Calculated properties

| Crystal | Space group | Case | Functional | Remark | E$_{b}$ for Fermi level at the host's own trapped hole's level (positive if bound) [eV] |
|---|---|---|---|---|---|
| monoclinic HfO2 | P21/c | Sc on Hf's site next to W on Hf's site | HSE06 | the host may rearrange around Sc_Hf(+1) | 0.01 |